Calculated properties

Formula & Space group & System & Theory & Remark & Result & measured \\
\hline
PbCaZnS3 & Cmcm & - & r²SCAN & - & density ρ 4.825 g cm⁻³; average nearest-neighbor distance ⟨d$_{NN}$⟩ 2.529 angstrom; unit-cell parameter a 3.939 angstrom; b-axis lattice constant 13.26 angstrom; c-axis length 10.77 angstrom; average distance from the Pb site to its 6 nearest neighbors 3.046 angstrom & - \\
RbLiH2Br2Cl2 & C2 & C2 order with 44% unlike pairs & HSE & - & density ρ 2.434 g cm⁻³; average nearest-neighbor distance ⟨d$_{NN}$⟩ 1.927 angstrom; unit-cell parameter a 10.52 angstrom; b-axis lattice constant 8.447 angstrom; c-axis length 10.77 angstrom; angle β between the conventional lattice vectors a and c 112.0 deg & - \\
Hg$_2$Zn$_2$STe$_3$ & #47 & - & r²SCAN & - & density ρ 7.997 g cm⁻³; average nearest-neighbor distance ⟨d$_{NN}$⟩ 2.794 angstrom; unit-cell parameter a 4.057 angstrom; b-axis lattice constant 5.794 angstrom; c-axis length 8.364 angstrom; average distance from the Zn site to its 6 nearest neighbors 2.920 angstrom & - \\
MnPdP & P-62m & - & r²SCAN & not the ground state & density ρ 7.290 g cm⁻³; average nearest-neighbor distance ⟨d$_{NN}$⟩ 2.472 angstrom; unit-cell parameter a 6.416 angstrom; c-axis length 3.686 angstrom; average distance from the Pd site to its 4 nearest neighbors 2.448 angstrom & - \\
Ag2AlGaO4 & P2/m & - & HSE & - & density ρ 6.775 g cm⁻³; average nearest-neighbor distance ⟨d$_{NN}$⟩ 1.976 angstrom; unit-cell parameter a 5.104 angstrom; b-axis lattice constant 2.941 angstrom; c-axis length 6.377 angstrom; angle β between the conventional lattice vectors a and c 105.5 deg & - \\
LaYCo$_2$CSi$_2$ & #8 & - & r²SCAN & - & density ρ 5.996 g cm⁻³; average nearest-neighbor distance ⟨d$_{NN}$⟩ 2.174 angstrom; unit-cell parameter a 10.78 angstrom; b-axis lattice constant 3.948 angstrom; c-axis length 6.973 angstrom; angle β between the conventional lattice vectors a and c 129.4 deg & - \\
La2ZrScGa4 & P4/mmm & - & r²SCAN & - & density ρ 6.406 g cm⁻³; average nearest-neighbor distance ⟨d$_{NN}$⟩ 2.964 angstrom; unit-cell parameter a 5.073 angstrom; c-axis length 6.978 angstrom; average distance from the Zr site to its 8 nearest neighbors 2.907 angstrom & - \\
NbCo$_6$Ni$_5$ & #65 & - & GGA-PBEsol & - & density ρ 9.308 g cm⁻³; average nearest-neighbor distance ⟨d$_{NN}$⟩ 2.375 angstrom; unit-cell parameter a 4.091 angstrom; b-axis lattice constant 12.44 angstrom; c-axis length 5.190 angstrom; avg. 1NN shell distance (Ni site) 2.514 angstrom & - \\
SrBaHfVO$_6$ & #216 & ferromagnetic (001) planes stacked antiferromagnetically & GGA-PBEsol & - & density ρ 7.199 g cm⁻³; average nearest-neighbor distance ⟨d$_{NN}$⟩ 2.119 angstrom & - \\
RbNaBa$_2$P$_2$ & #115 & - & HSE & - & density ρ 3.436 g cm⁻³; average nearest-neighbor distance ⟨d$_{NN}$⟩ 3.251 angstrom; unit-cell parameter a 5.344 angstrom; c-axis length 7.533 angstrom; average distance from the Na site to its 4 nearest neighbors 3.212 angstrom & - \\
MgZr$_8$ & #191 & - & r²SCAN & - & density ρ 6.123 g cm⁻³; average nearest-neighbor distance ⟨d$_{NN}$⟩ 2.960 angstrom; unit-cell parameter a 8.682 angstrom; c-axis length 3.133 angstrom; average distance from the Mg site to its 14 nearest neighbors 3.276 angstrom & - \\
CsRbBr2F4 & R-3m & - & HSE & - & density ρ 3.985 g cm⁻³; average nearest-neighbor distance ⟨d$_{NN}$⟩ 2.201 angstrom; unit-cell parameter a 5.778 angstrom; c-axis length 19.64 angstrom; avg. 1NN shell distance (F site) 1.950 angstrom & - \\
Be$_2$Hg$_3$SSe$_4$ & #160 & - & r²SCAN & - & density ρ 6.804 g cm⁻³; average nearest-neighbor distance ⟨d$_{NN}$⟩ 2.372 angstrom; unit-cell parameter a 3.995 angstrom; c-axis length 51.27 angstrom; average distance from the Be site to its 4 nearest neighbors 2.333 angstrom & - \\
bismuth(III) fluoride & #63 & - & HSE06+D3 & - & density ρ 8.064 g cm⁻³; average nearest-neighbor distance ⟨d$_{NN}$⟩ 2.291 angstrom; unit-cell parameter a 3.805 angstrom; b-axis lattice constant 7.935 angstrom; c-axis length 7.256 angstrom; average distance from the Bi site to its 3 nearest neighbors 2.321 angstrom & BiF3 (phase not stated): density = 8.25 g/cm³ (293 K) \\
AlSF & P-1 & - & rev-vdW-DF2 & - & density ρ 2.547 g cm⁻³; average nearest-neighbor distance ⟨d$_{NN}$⟩ 1.994 angstrom; unit-cell parameter a 3.573 angstrom; b-axis lattice constant 5.437 angstrom; c-axis length 5.744 angstrom; average distance from the S site to its 3 nearest neighbors 2.319 angstrom & - \\
MoSn$_3$S$_5$Se$_3$ & #8 & - & r²SCAN & - & density ρ 4.766 g cm⁻³; average nearest-neighbor distance ⟨d$_{NN}$⟩ 2.517 angstrom; unit-cell parameter a 12.82 angstrom; b-axis lattice constant 7.609 angstrom; c-axis length 7.375 angstrom; angle β between the conventional lattice vectors a and c 124.6 deg & - \\
dinickel phosphide & #140 & - & r²SCAN & - & density ρ 7.133 g cm⁻³; average nearest-neighbor distance ⟨d$_{NN}$⟩ 2.277 angstrom; unit-cell parameter a 5.036 angstrom; average distance from the P site to its 10 nearest neighbors 2.366 angstrom & Ni2P (P-62m): density = 7.33 g/cm³ (300 K) \\
CdSr$_2$O$_3$ & #12 & - & HSE & - & density ρ 5.959 g cm⁻³; average nearest-neighbor distance ⟨d$_{NN}$⟩ 2.458 angstrom; unit-cell parameter a 6.143 angstrom; b-axis lattice constant 10.65 angstrom; c-axis length 6.072 angstrom; angle β between the conventional lattice vectors a and c 109.6 deg & - \\
V$_5$Pt$_7$ & #12 & - & GGA-PBEsol & - & density ρ 16.01 g cm⁻³; average nearest-neighbor distance ⟨d$_{NN}$⟩ 2.628 angstrom; unit-cell parameter a 8.593 angstrom; b-axis lattice constant 3.807 angstrom; c-axis length 10.81 angstrom; angle β between the conventional lattice vectors a and c 108.2 deg & - \\
InAlBi2 & Amm2 & - & GGA-PBEsol & - & density ρ 6.668 g cm⁻³; average nearest-neighbor distance ⟨d$_{NN}$⟩ 2.795 angstrom; unit-cell parameter a 9.256 angstrom; b-axis lattice constant 9.243 angstrom; c-axis length 13.04 angstrom & - \\
NiPd$_3$Au$_3$Al & #40 & - & r²SCAN & - & density ρ 13.63 g cm⁻³; average nearest-neighbor distance ⟨d$_{NN}$⟩ 2.632 angstrom; unit-cell parameter a 5.761 angstrom; b-axis lattice constant 5.776 angstrom; c-axis length 14.58 angstrom & - \\
ordered Ga$_{0.5}$In$_{0.5}$N & #164 & - & HSE06+D3 & - & density ρ 6.846 g cm⁻³; average nearest-neighbor distance ⟨d$_{NN}$⟩ 2.058 angstrom; unit-cell parameter a 3.564 angstrom; c-axis length 9.373 angstrom; average distance from the In site to its 5 nearest neighbors 2.230 angstrom & - \\
Ta$_2$Nb$_4$FeIr & #6 & - & GGA-PBEsol & - & density ρ 12.50 g cm⁻³; average nearest-neighbor distance ⟨d$_{NN}$⟩ 2.591 angstrom; unit-cell parameter a 5.081 angstrom; b-axis lattice constant 5.049 angstrom; c-axis length 5.082 angstrom; angle β between the conventional lattice vectors a and c 90.01 deg & - \\
Cd$_7$MgSeTe$_7$ & #160 & - & r²SCAN & - & density ρ 5.406 g cm⁻³; average nearest-neighbor distance ⟨d$_{NN}$⟩ 2.796 angstrom; unit-cell parameter a 4.594 angstrom; c-axis length 89.91 angstrom; average distance from the Mg site to its 4 nearest neighbors 2.797 angstrom & - \\